Simulation summary

| crystal | symmetry | system | method | remark | result |
|---|---|---|---|---|---|
| IrLaSiC | P4/nmm | - | LAK | - | N(E) within ~0.2 eV of E<sub>F</sub> 0.137 states/eV per atom |
| barium platinum arsenide (BaPt<sub>2</sub>As) | I-42d | uniaxially strained by -2% along [110] | OFR2 | doubtful | N(E) within ~0.2 eV of E<sub>F</sub> 0.293 states/eV per atom |
| TiIrPdCu intermetallic | F-43m | - | HSE06 | - | N(E) within ~0.2 eV of E<sub>F</sub> 0.235 states/eV per atom; average Fermi velocity 4.705 10⁵ m/s |
| RuPtAl<sub>2</sub> intermetallic | P4/mmm | - | PBEsol | - | N(E) within ~0.2 eV of E<sub>F</sub> 0.179 states/eV per atom; average Fermi velocity 7.231 10⁵ m/s; Voigt–Reuss–Hill shear modulus 117.7 GPa; Hill Young's modulus E<sub>H</sub> 299.2 GPa; C<sub>11</sub> 373.3 GPa; C<sub>12</sub> 137.3 GPa |
| AuCuGaAl intermetallic | Cmme | keeping the IrCuGaAl lattice | optB88-vdW | - | N(E) within ~0.2 eV of E<sub>F</sub> 0.385 states/eV per atom |
| Mg<sub>3</sub>Ca intermetallic | Pm-3m | keeping the Mg<sub>3</sub>Y lattice | PBEsol | - | N(E) within ~0.2 eV of E<sub>F</sub> 0.615 states/eV per atom; isotropically averaged Drude plasma energy 6.276 eV; direction-averaged ρλ 9.940 10⁻¹⁶ Ω m² |
| Mo<sub>2</sub>Ru intermetallic | I4/mmm | keeping the Ta<sub>2</sub>Ru lattice | PBEsol | - | N(E) within ~0.2 eV of E<sub>F</sub> 1.347 states/eV per atom; average Fermi velocity 3.784 10⁵ m/s; isotropically averaged Drude plasma energy 6.530 eV; in-plane Drude plasma frequency 6.832 eV; free-carrier plasma energy in the c direction 5.880 eV; direction-averaged ρλ 5.435 10⁻¹⁶ Ω m² |
| LuCr2Si2 | I4/mmm | - | HSE06 | - | N(E) within ~0.2 eV of E<sub>F</sub> 0.261 states/eV per atom; largest atomic spin magnetic moment 3.469 μB |
| tantalum monoxide | Fm-3m | keeping the TaC lattice | PBEsol | - | N(E) within ~0.2 eV of E<sub>F</sub> 0.645 states/eV per atom; average Fermi velocity 8.098 10⁵ m/s |
| L10 PtV | - | uniaxially strained by +2% along [001] | HSE06 | - | N(E) within ~0.2 eV of E<sub>F</sub> 0.422 states/eV per atom; average Fermi velocity 7.071 10⁵ m/s; strain-induced change in total energy 6.175 meV per atom; applied uniaxial stress (σ > 0 for tension) 7.860 GPa |
| V<sub>5</sub>Au intermetallic | Cmmm | - | PBEsol | - | N(E) within ~0.2 eV of E<sub>F</sub> 0.942 states/eV per atom; Voigt–Reuss–Hill shear modulus 76.22 GPa; Hill Young's modulus E<sub>H</sub> 203.2 GPa; ν<sub>VRH</sub> 0.333; polycrystalline longitudinal elastic wave velocity v<sub>l</sub> 5.744 km s⁻¹; polycrystalline transverse sound velocity 2.873 km s⁻¹ |
| MgMoIr<sub>2</sub> intermetallic | P4/mmm | - | LDA | - | N(E) within ~0.2 eV of E<sub>F</sub> 0.585 states/eV per atom; average Fermi velocity 5.796 10⁵ m/s |
| Rh<sub>5</sub>Pt intermetallic | P4/mmm | keeping the Pd<sub>5</sub>Pt lattice | HSE06 | doubtful: it relaxed to a cell whose proportions differ from the given one's by over 8% | N(E) within ~0.2 eV of E<sub>F</sub> 1.076 states/eV per atom |
| Cu4Sn | I4/m | +1.6% biaxial strain in the (001) plane | optB88-vdW | - | N(E) within ~0.2 eV of E<sub>F</sub> 0.275 states/eV per atom; mean in-plane stress σ<sub>∥</sub> (positive = tensile) 0.928 GPa |
| ordered Ga<sub>0.25</sub>In<sub>0.75</sub>As | P-3m1 | [1-100], [0001] shear strain component = +4.5% | v2-sregTM | doubtful | N(E) within ~0.2 eV of E<sub>F</sub> 0.394 states/eV per atom |
| FeB-type MnB | Pnma | +1% biaxial strain in the (100) plane | TM | - | N(E) within ~0.2 eV of E<sub>F</sub> 0.397 states/eV per atom; spin polarization near E<sub>F</sub> 26.30 %; largest atomic spin magnetic moment 2.033 μB |
| yttrium dialuminide | P6/mmm | - | PBEsol | - | N(E) within ~0.2 eV of E<sub>F</sub> 0.408 states/eV per atom; average Fermi velocity 5.770 10⁵ m/s |
| AlZr<sub>4</sub>C<sub>2</sub>Sb | P-6m2 | - | PBEsol | - | N(E) within ~0.2 eV of E<sub>F</sub> 0.373 states/eV per atom; Voigt–Reuss–Hill shear modulus 82.09 GPa; Hill Young's modulus E<sub>H</sub> 205.3 GPa; C<sub>11</sub> 230.5 GPa; C<sub>12</sub> 88.40 GPa; C<sub>13</sub> 88.82 GPa |
| WTi<sub>3</sub>C<sub>3</sub>N | R3m | - | rev-vdW-DF2 | - | N(E) within ~0.2 eV of E<sub>F</sub> 0.361 states/eV per atom |
| MgSc3Co2 | P4/mmm | - | PBEsol | doubtful | N(E) within ~0.2 eV of E<sub>F</sub> 0.602 states/eV per atom; spin polarization near E<sub>F</sub> 36.17 % |
| A15 AuTi<sub>3</sub> | - | - | OFR2 | - | N(E) within ~0.2 eV of E<sub>F</sub> 0.952 states/eV per atom |
| Hf3Sb | Pm-3n | - | OFR2 | - | N(E) within ~0.2 eV of E<sub>F</sub> 1.152 states/eV per atom |
| Pt<sub>7</sub>Ni<sub>2</sub> intermetallic | P-31m | under 7.5 GPa pressure | r²SCAN+rVV10 | - | N(E) within ~0.2 eV of E<sub>F</sub> 0.878 states/eV per atom; spin polarization near E<sub>F</sub> -29.95 %; largest atomic spin magnetic moment 1.187 μB |
| MgPd<sub>2</sub>Cu intermetallic | Fm-3m | - | PBEsol | - | N(E) within ~0.2 eV of E<sub>F</sub> 0.183 states/eV per atom; average Fermi velocity 9.381 10⁵ m/s; Voigt–Reuss–Hill shear modulus 54.55 GPa; Hill Young's modulus E<sub>H</sub> 145.0 GPa; C<sub>11</sub> 175.5 GPa; C<sub>12</sub> 124.6 GPa |